Task: estimate the DFT-HSE06 result for interstitial H in Cu2O [Pn-3m] (net spin 0 μB at charge +1 and 1 μB at charge 0, in a metastable form at charge +1).
Answer: offset ΔQ of the potential energy curve minima for charge states +1 and 0 1.64 amu^½ Å and max. atomic displacement, +1/0 0.06 Å

Q: What does r2SCAN ΔSCF on r2SCAN+rVV10 geometries give for a Cl atom (in Cl5W; bonded to W, and to Al of the surface; Cl-W 2.87 Å, Cl-surface Al 2.23 Å) of reacted WCl6 (split into Cl5OW (with O from the slab, on Al) and Cl (on Al)) on bare α-Al2O3(0001) (coverage 0.73 per nm²) (remark: its lab check passed, but had no case like this; other products may be lower)?
A: The Cl 2p3/2 binding energy (referenced to the vacuum level of the adsorbate-free surface, calibrated to one measured line) is 203.85 eV.

Q: What does transition-state theory on r2SCAN+rVV10 give for the reaction GaCH3(g) + H* → GaH(CH3)* (insertion in a surface bond) at a surface N atom on hydrogen-terminated InN(0001̄) surface (3/4 ML H, 1.30 nm² supercell) (remark: not checked against measurements)?
A: The log10 of the surface reaction rate constant in s⁻¹, starting from the adsorbed state, at 400 °C is 4.9, the log10 of the surface reaction rate constant in s⁻¹, starting from the adsorbed state, at 550 °C is 6.5 and the log10 of the surface reaction rate constant in s⁻¹, starting from the adsorbed state, at 700 °C is 7.5.

Task: estimate the DFT-HSE06 result for a near-interface O interstitial at Al₂O₃ on GaN(0001) (5.9 Å into the GaN from interface 1, the Ga face, (0001), of GaN against Al2O3, bonded to 4 Ga at charge +2, bonded to 3 Ga + 1 N at charge 0) (remark: one site in one model; the defect moves or rebonds away from this site).
Answer: net magnetic moment (spin only) in charge state +1 1 Bohr magnetons, shortest bond length of the O atom, to Ga, charge state +1 1.969 Å, atomic charge of O in the intrinsic atomic orbital basis, charge state +1 -0.70 e and largest atomic Hirshfeld spin population, on N, charge state +1 0.38 Bohr magnetons

Task: estimate the DFT-HSE06 result for C on the Si site complexed with C on the Si site in β-silicon carbide (3C polytype, charge +1, spin 1/2, about Cs symmetry, nucleus: C with 4 C at 1.57 to 1.67 Å, part of the defect, 1.57 Å from the atom with the most spin).
Answer: A_iso(¹³C) -24.7 MHz, ¹³C anisotropic hyperfine parameter b (A∥ = a + 2b) 0.68 MHz, local spin population from Voronoi analysis -0.009 electrons, s contribution to the site's PAW-sphere spin magnetisation -0.004 electrons and p-orbital spin population in the atom's PAW sphere -0.015 electrons

Q: What does rev-vdW-DF2 give for near-surface diffusion of O deeper into Si/Ti-terminated TiSi(210) (axes b < c < a, 1.0 O atoms/nm², from its most stable site on the surface to that up to 2.15 Å deep) (remark: not checked against measurements)?
A: The zero-point-exclusive overall barrier height is 1.98 eV, the zero-point vibrational energy (ZPVE) correction to the barrier height is 0 eV and the prefactor of the rate constant at 300 °C is 4.9e+12 s⁻¹.

Task: estimate the DD-r2SCAN result for vanadium (V, which isn't a vacancy) on Si's site in Si2N2O [Cmc21] (net spin 1 μB at charge 0 and 2 μB at charge -1).
Answer: ε(0/-) − Ev 3.75 eV and Ec − ε(0/-) 4.30 eV

Task: estimate the r2SCAN+rVV10 result for atomic Mg on a single HfS₂ sheet (1T polytype, isolated adatom) (remark: this method missed its lab check on barriers; may depend on the cell and k-mesh).
Answer: Ea for hopping along the fast-diffusion direction 0.413 eV

Q: What does DD-PBE0 on HSE06 geometries give for a substitutional Co impurity at the Ge site in rutile germanium dioxide (charge 0, spin 1/2, about D2h symmetry, nucleus: Co with 6 O at 1.87 Å, part of the defect and with the most spin)?
A: The local spin population from Voronoi analysis is 1.002 electrons.

Task: estimate the rev-vdW-DF2 result for an ordered monolayer of C6H6O (R-OH → RO* + ½ H2, R = phenyl) on Ir(111) (clean surface) (4.49 molecules/nm², 2 per cell) (remark: this kind of calculation missed its lab check; such changes were mostly too negative).
Answer: work-function modification Δϕ due to the coating -1.39 eV

Q: What does ωB97X-D3(BJ) give for the gas-phase abstraction Ti(N(CH3)2)2Cl2 + SiCl3 → Ti(N(CH3)2)2Cl + SiCl4?
A: The entropy of reaction at 298 K and 1 bar is -13.1 J/(mol K) and the ZPE contribution to the enthalpy of reaction is -0.6 kJ mol⁻¹.

Q: What does DLPNO-CCSD(T)/CBS//B3LYP-D4 plus ωB97M-V/SMD solvation give for the aqueous cleavage of the Si-N bond of Si(NH2)2(OH)-NHSiH3 (a cluster model of silicon nitride) by H3PO4 (3 further explicit waters, etchant at 1 mol/L, a second alternative to the lowest path found, associative path) (remark: this method missed its lab check; ωB97M-V's Si-N barriers are far below those from measured etch rates)?
A: The free energy of activation ΔG_act (25 °C, max. rise from reactants or any prior minimum) is 70.3 kJ mol⁻¹.

Q: What does r2SCAN+rVV10//rev-vdW-DF2 give for Ti–CH₃CH(CH₃)O bond scission in surface-bound Ti(CH₃CH(CH₃)O)4, yielding Ti(CH₃CH(CH₃)O)3* and CH₃CH(CH₃)O*, on the Si-terminated (111) facet of C54-phase TiSi₂ with 7.7 coadsorbed Cl atoms per nm² (simulation cell of 1.82 nm² in the surface plane) (remark: the same calculation in rev-vdW-DF2 missed its lab check on clean surfaces' barriers; the surface itself rearranges; the layer rearranges into a higher form than its reference, and a lower one may exist; may include a further rebuilding of the surface; any barrier to entering the layer is left out)?
A: The transition-state level on the energy profile, with the gas-phase reactant as zero is 0.06 eV.

Task: estimate the LAK on r2SCAN geometries result for a Ga atom (bonded to 4 O; 3.87 Å from the defect) at an O vacancy with one H 3.8 Å away (charge -1; as H on metal; the missing O was bonded to 3 Ga; the metals nearest to the vacant site are Ga at 1.4 Å, In at 2.1 Å, Zn at 2.4 Å, Ga at 3.3 Å and Ga at 3.4 Å) in a-InGaZnO (In:Ga:Zn = 1:3:2) (remark: such values missed their lab check; a learned potential made the glass; metals trap two of the electrons, and in HSE06 such forms are almost never as stable as charge +1).
Answer: ⁷¹Ga quadrupolar coupling constant C_Q 10.9 MHz

Task: estimate the rev-vdW-DF2 result for SiH2Cl adsorbed on Si-terminated tetragonal WSi2(112) precovered with 14.5 F per nm² (1.24 nm² cell) (remark: this method missed its lab check on clean surfaces; the surface itself rearranges; the layer rearranges into a lower form than its reference; the layer has a lower arrangement that the search missed; may include a further rebuilding of the surface).
Answer: formation energy referenced to gas-phase SiH₄, HCl and H₂ -0.53 eV and change in adsorption energy relative to the clean surface (positive = weaker binding) 1.16 eV

Task: estimate the DD-r2SCAN result for a substitutional Ba impurity at the Hf site complexed with a substitutional Sn impurity at the Hf site in monoclinic hafnium oxide [#14] (charge-state-specific ground-state geometry) (remark: the supercell may bias an open shell's anisotropy; not checked against measurements).
Answer: sensitivity of the defect formation energy to biaxial tensile strain in the (001) plane, charge state -1, electron chemical potential at the VBM -335 meV/% and ∂E_form/∂ε for [100] uniaxial loading with free lateral relaxation, tensile strain positive, charge -1, Fermi energy at the VBM -131 meV/%

Q: What does r2SCAN+rVV10 give for hexafluoroacetylacetone (enol) adsorbed on GaN(0001), with OH on three in four of the top Ga atoms and H2O on the rest (coverage 0.95 per nm², intact) (remark: the slab has an unscreened polarization field; the surface is metastable, as it has a lower form; at best metastable, as a reacted form is lower in r2SCAN+rVV10)?
A: The surface distortion energy is 0.25 eV, the adsorbate distortion energy is 0.71 eV, the interaction term of the adsorption energy, with adsorbate and surface in their deformed geometries is -1.75 eV and the change in nonlocal dispersion energy on adsorption is -0.45 eV.

Q: What does r2SCAN+rVV10 give for a t-ZrO₂ (101) slab in vacuum (P42/nmc, 6 cation layers) (indexed on a 3.6 × 3.6 × 5.2 Å cell, with 2 H2O taken up on each face, doped with 1 Al for Zr and 1 interstitial H per 45 Å² cell, dopants in the second cation layer) (remark: this method missed its lab check; the doped film is only metastable with the dopants in the middle)?
A: The Al segregation energy with respect to the middle of the slab (negative values favor segregation) is -0.610 eV per Al.

Q: What does RPBE//rev-vdW-DF2 give for the surface reaction cyclo[CH₂CH₂CHCHCHCHCHCH]* -> cyclo[CH₂CHCHCHCHCHCHCH]* + H* on the (001) face of η2-CuAl, Al/Cu-terminated, in the b < c < a setting?
A: The intrinsic activation energy of the surface step, from the adsorbed reactant is 1.42 eV and the transition-state level on the energy profile, with the gas-phase reactant as zero is 0.00 eV.

Q: What does ωB97M-V//r2SCAN+rVV10 give for the reaction Mg(CH3)* + F* → Mg vacancy + MgF(CH3)(g) at a top Mg atom (originally bonded to 3 O and 3 F) on fluorinated MgO(111), with 13.1 F per nm² (lateral cell area of 1.22 nm²) (remark: not checked against measurements)?
A: The energy to desorb the etch product is 5.84 eV.

Q: What does r2SCAN on HSE06 geometries give for a substitutional Ru impurity at the Al site in w-aluminum nitride (charge +2, spin 1/2, about Cs symmetry, nucleus: Ru with 4 N at 1.86 to 1.96 Å, part of the defect and with the most spin) (remark: transition-metal guests' couplings missed their lab check; the orbital term is left out, and may be large)?
A: The ¹⁰¹Ru Fermi-contact hyperfine parameter is 53.7 MHz and the dipolar hyperfine coupling T of ruthenium-101 (A∥ = a_iso + 2T) is -26.3 MHz.

Q: What does transition-state theory on RPBE//r2SCAN+rVV10 give for the etch step (*O)3SiF + HF(g) + HF(g) → (*O)2SiF2 + *OH + HF(g) (HF breaking the Si-O back bond, with a second HF as the proton's relay) on α-cristobalite SiO₂(101) with a single-silanol density of 4.9 × 10^14 cm⁻² (lateral cell area of 1.63 nm²) (remark: r2SCAN+rVV10 missed its lab check on barriers)?
A: The log10 of the surface reaction rate constant in s⁻¹ at 25 °C, from the adsorbed state is -13.0, the log10 of the surface reaction rate constant in s⁻¹ at 250 °C, from the adsorbed state is -2.3 and the log10 of the surface reaction rate constant in s⁻¹ at 600 °C, from the adsorbed state is 3.3.

Q: What does PBE0-D3(BJ)/SMD//B3LYP-D4 with no outer waters give for the aqueous conversion of [Sn(C3H2O4)2(H2O)2] (octahedral, singlet, ligand bound by 4 carboxyl O) to [Sn(C3H2O4)(C3H3O4)(OH)(H2O)] (octahedral, singlet, ligand bound by 4 carboxyl O, protonated at carboxyl O) (balanced by liquid water; ligand, in any protonation state: malonate) (remark: not checked against measurements)?
A: The standard free energy change ΔG° at 25 °C is 5.8 kJ mol⁻¹.

Task: estimate the LAK with a full core hole on r2SCAN geometries result for an O atom (neighbours Ga at 1.92 Å (which has 5 O), Zn at 1.96 Å (4 O), Zn at 2.08 Å (4 O), In at 2.11 Å (6 O)) in a-InGaZnO (In:Ga:Zn = 1:2:1) (1 eV broadening applied, energies calibrated with the experimental ZnO peak, for defect-free quenched realization 8 after reorganising to a lower-energy structure) (remark: such values missed their lab check; a learned potential made the glass).
Answer: oxygen K-edge photoabsorption onset (defined by σ reaching 0.25 Mb) 532.36 eV, center of gravity of the O K-edge absorption from 528 to 548 eV 538.93 eV, 1st peak energy in O K-XANES (of 3 peaks) 534.4 eV, energy of the 2nd of 3 peaks in the O K-edge XANES 540.3 eV and O K-edge absorption peak energy (3rd of 3 peaks) 546.6 eV

Task: estimate the DFT-r2SCAN result for a Ga atom (neighbours O at 1.85, 1.86, 1.92 and 2.00 Å; nearest metal In at 3.15 Å; 2.06 Å from the defect) at an O vacancy (charge +1; the missing O was bonded to 3 Ga; nearest metals Ga at 1.8 Å, Ga at 2.1 Å, Ga at 3.0 Å, Zn at 3.1 Å and Ga at 3.5 Å) in a-InGaZnO (In:Ga:Zn = 1:4:1) (remark: not checked against measurements; a learned potential made the glass; this method's Ga and In couplings were 30 to 70% too small in two measured radicals; the isotropic part lacks core polarization; this form is never the stable one in HSE06).
Answer: isotropic hyperfine coupling a_iso of gallium-69 231 MHz, principal value of A(⁶⁹Ga) with the smallest magnitude 220 MHz, ⁶⁹Ga hyperfine tensor eigenvalue of second-largest magnitude 223 MHz and ⁶⁹Ga hyperfine principal value (largest in magnitude) 251 MHz

Q: What does transition-state theory with Eckart tunneling on r2SCAN-D4//ωB97X-D3(BJ) give for the abstraction reaction Ta(CH₃)₃Cl₂ + H → Ta(CH₂)(CH₃)₂Cl₂ + H₂ in the gas phase (remark: not checked against measurements)?
A: The decadic logarithm of the reaction rate constant in cm³ per molecule per second at 100 °C in the high-pressure limit is -10.2, the decadic logarithm of the reaction rate constant in cm³ per molecule per second at 200 °C in the high-pressure limit is -10.2, the decadic logarithm of the reaction rate constant in cm³ per molecule per second at 300 °C in the high-pressure limit is -10.1 and the decadic logarithm of the reaction rate constant in cm³ per molecule per second at 400 °C in the high-pressure limit is -10.0.

Q: What does DFT-r2SCAN give for a Zn atom (neighbours O at 1.88, 1.96 and 1.97 Å; nearest metal Zn at 2.87 Å; 2.32 Å from the defect) at an O vacancy with one H 4.1 Å away (charge 0; as H on metal; the missing O was bonded to 1 In, 1 Ga and 1 Zn; the metals nearest to the vacant site are In at 2.2 Å, Zn at 2.3 Å, In at 2.5 Å, Zn at 2.5 Å and Zn at 3.2 Å) in a-InGaZnO₄ model prepared by cooling at 3 K/ps (remark: not checked against measurements; a learned potential made the glass; the structure isn't a minimum in HSE06; it may ionize in a larger cell; the isotropic part lacks core polarization; this form is never the stable one in HSE06)?
A: The ⁶⁷Zn Fermi contact coupling constant is 46.4 MHz, the zinc-67 principal hyperfine parameter A of smallest magnitude is 44.0 MHz, the principal ⁶⁷Zn hyperfine coupling constant of intermediate magnitude is 44.3 MHz and the principal ⁶⁷Zn hyperfine coupling constant of largest magnitude is 50.7 MHz.

Q: What does DFT-r2SCAN give for a single interstitial Ru atom in a-In₂O₃ (total cell charge 0, mean over cells of the lowest-energy site) (remark: not checked against measurements; a learned potential made the glass; charge or spin leaves the guest in some cells)?
A: The E_sol vs. bulk Ru is 0.72 eV.

Q: What does transition-state theory on HSE06-D3(BJ)//r2SCAN+rVV10 give for the etch step (*Ge)SiH2Cl + HF(g) + H2O(g) → *GeH + H2O(g) + SiH2ClF(g) (HF breaking the last Si-Ge back bond, with H2O as the proton's relay) on hydrogen-terminated germanium (111) with one Ge-H bond per top-layer atom (periodic slab with a lateral area of 1.25 nm²) (remark: r2SCAN+rVV10 missed its lab check on barriers)?
A: The log10 k (k in s⁻¹, reaction from the adsorbed state, 25 °C) is -7.6, the log10 k (k in s⁻¹, reaction from the adsorbed state, 250 °C) is -0.4 and the log10 k (k in s⁻¹, reaction from the adsorbed state, 600 °C) is 3.3.

Q: What does DFT-r2SCAN give for Zn interstitial migration in tantalum hemicarbide (Ta₂C) [#164]?
A: The QB(Zn, TS) from Bader charge analysis is -0.99 e, the magnetic moment of Zn at the transition state is 0 Bohr magnetons, the relaxation volume at the saddle point is 20.7 Å^3 and the minimum Zn-Ta distance at the transition state is 2.11 Å.

Task: estimate the r2SCAN+rVV10 result for an isolated SnO₂(110) slab of 4 cation planes built from the α-PbO₂-like Pbcn phase (hkl in the 4.7 × 5.7 × 5.2 Å cell setting, 2 HF/39 Å² adsorbed on each face) (remark: not checked against measurements; rough).
Answer: E(triplet) − E(singlet) 3.8 eV

Q: What does harmonic transition-state theory on RPBE//rev-vdW-DF2 give for SiH(CH₃)₃(a) → Si(CH₃)₃(a) + H(a) on the Mo(110) surface with a preadsorbed chlorine density of 8.0 atoms/nm² (simulation cell of 1.12 nm² in the surface plane) (remark: the layer rearranges into a higher form than its reference, and a lower one may exist; may be too fast, as any rise to the separated fragments isn't counted; the reactant is unbound in this method, so this means little)?
A: The log10 of the forward rate constant in s⁻¹ at 200 °C is -5.7, the log10 of the forward rate constant in s⁻¹ at 300 °C is -2.7 and the log10 of the forward rate constant in s⁻¹ at 400 °C is -0.6.